Simulation summary

When LaCu2BiO2Te2 (Cmm2, No. 35) (P4mm site ordering) is calculated with SevenNet-0 (machine-learned potential), the volume per atom is 21 Å3/atom.

When NaMnBi (P4/nmm, No. 129) is calculated with TPSSh, the calculated band-gap energy is 1.2 eV.